Calculated properties

Mo3W4 (space group R3m, rhombohedral), (11-20) slab, film 8.9 angstroms in thickness by r2SCAN -> surface energy per unit area 3.33 J m⁻²
Cu2NiSc3 (space group Cmmm, orthorhombic), (010) slab, film 20.2 angstroms in thickness by MACE-MPA-0 (machine-learned potential) -> surface energy per unit area 1.16 J m⁻²
Al2La2Se (space group R-3m, rhombohedral), (10-11) slab, film 14.9 angstroms in thickness by r2SCAN+D4 (remark: doubtful: it includes the strain energy of another functional's geometry) -> surface energy per unit area 1.27 J m⁻²
CSi6Sn3 (space group Imm2, orthorhombic), (100) slab, film 7.8 angstroms in thickness by r2SCAN -> surface energy per unit area 0.86 J m⁻²
MoNi2Zn (space group P4/mmm), (110) surface, 5.6 Å film by HSE06 (remark: doubtful: it includes the strain energy of another functional's geometry) -> surface energy per unit area 2.39 J m⁻²
Al3Cu2Sr4 (space group C2/m, monoclinic), (110) slab, film 11.7 angstroms in thickness by BEEF-vdW (remark: doubtful: it includes the strain energy of another functional's geometry) -> surface energy per unit area 0.73 J m⁻²
Sc3PdGe3 (space group C2/m), (100) surface, 9.5 Å film by HISS (remark: doubtful: it includes the strain energy of another functional's geometry) -> surface energy per unit area 1.57 J m⁻²
ordered Hg0.25Zn0.75Te (space group Cm, monoclinic), (010) slab, film 4.4 angstroms in thickness by r2SCAN -> surface energy per unit area 0.21 J m⁻²
Mo4NiTa5 (space group P4/mmm, tetragonal), (110) slab, film 9.0 angstroms in thickness by PBEsol -> surface energy per unit area 2.82 J m⁻²
monoclinic ruthenium tetraphosphide, (010) slab, film 9.3 angstroms in thickness by r2SCAN+rVV10 (remark: doubtful: it includes the strain energy of another functional's geometry) -> surface energy per unit area 2.15 J m⁻²
Ca4N2ClI (space group R-3m), (11-20) surface, 9.2 Å film by HSE06 -> surface energy per unit area 0.78 J m⁻²
Ga2LaPd2Sc (space group P-3m1, trigonal), (10-10) slab, film 3.8 angstroms in thickness by HSE06 (remark: doubtful: it includes the strain energy of another functional's geometry) -> surface energy per unit area 1.49 J m⁻²
MoNbTi (space group P3m1, trigonal), (11-20) slab, film 6.7 angstroms in thickness by PET-OMAD-S (machine-learned potential) -> surface energy per unit area 2.32 J m⁻²
NiSiTh (space group I4_1md, tetragonal), (110) slab, film 7.1 angstroms in thickness by r2SCAN -> surface energy per unit area 1.61 J m⁻²
Cu3In (space group P6_3/mmc, hexagonal), (0001) slab, film 6.4 angstroms in thickness by PBEsol -> surface energy per unit area 1.21 J m⁻²
As2SSc6 (space group C2/m, monoclinic), (010) slab, film 5.6 angstroms in thickness by PET-OMAD-S (machine-learned potential) -> surface energy per unit area 1.42 J m⁻²
Y2FeIrGa4 (space group Amm2), (110) surface, 8.9 Å film by HSE06 (remark: not the ground state; doubtful: it includes the strain energy of another functional's geometry) -> surface energy per unit area 1.61 J m⁻²
NNb3Si (space group Cmcm, orthorhombic), (110) slab, film 6.3 angstroms in thickness by r2SCAN+rVV10+SOC (remark: doubtful: it includes the strain energy of another functional's geometry) -> surface energy per unit area 2.70 J m⁻²
Se3YZr (space group P2_1/m, monoclinic), (010) slab, film 5.7 angstroms in thickness by PBEsol -> surface energy per unit area 0.87 J m⁻²
AsRuSe (space group P2_1/c, monoclinic), (001) slab, film 5.7 angstroms in thickness by LDA (remark: doubtful: it includes the strain energy of another functional's geometry) -> surface energy per unit area 1.08 J m⁻²
VP4 (space group C2/c), (001) surface, 8.1 Å film by LDA (remark: doubtful: it includes the strain energy of another functional's geometry) -> surface energy per unit area 1.27 J m⁻²
CoGaY (space group P-62m, hexagonal), (10-10) slab, film 11.9 angstroms in thickness by SevenNet-0 (machine-learned potential) -> surface energy per unit area 1.23 J m⁻²
AgKSe (space group P4/nmm, tetragonal), (100) slab, film 13.3 angstroms in thickness by PBEsol+D3(BJ) (remark: doubtful: it includes the strain energy of another functional's geometry) -> surface energy per unit area 0.71 J m⁻²
ordered Ga0.5Al0.5P (space group R-3m, rhombohedral), (11-20) slab, film 9.6 angstroms in thickness by MACE-MPA-0 (machine-learned potential) -> surface energy per unit area 0.77 J m⁻²
barium cobaltate (BaCoO3) (space group Cmcm, orthorhombic), (010) slab, film 9.6 angstroms in thickness by HSE06 (remark: doubtful: it includes the strain energy of another functional's geometry) -> surface energy per unit area 0.58 J m⁻²
Cu3PdPt2 (space group P4/mmm, tetragonal), (110) slab, film 3.9 angstroms in thickness by HSE06 (remark: doubtful: it includes the strain energy of another functional's geometry) -> surface energy per unit area 1.74 J m⁻²
KNaZnO2 (space group C2/c), (001) surface, 4.4 Å film by HSE06 -> surface energy per unit area 0.46 J m⁻²
COTi4 (space group I4_1md, tetragonal), (110) slab, film 4.9 angstroms in thickness by HSE06 (remark: doubtful: it includes the strain energy of another functional's geometry) -> surface energy per unit area 2.75 J m⁻²
As2LaNi (space group P4/nmm, tetragonal), (100) slab, film 7.9 angstroms in thickness by PET-OMat-S (machine-learned potential) -> surface energy per unit area 0.74 J m⁻²
F5InTi (space group Imm2, orthorhombic), (010) slab, film 8.9 angstroms in thickness by HSE06 (remark: doubtful: it includes the strain energy of another functional's geometry) -> surface energy per unit area 0.02 J m⁻²
K2PbSe4Sn2 (space group C2/m, monoclinic), (010) slab, film 8.3 angstroms in thickness by HSE06 -> surface energy per unit area 0.17 J m⁻²
AlNiRh2 (space group Fm-3m, cubic), (110) slab, film 8.3 angstroms in thickness by r2SCAN -> surface energy per unit area 2.14 J m⁻²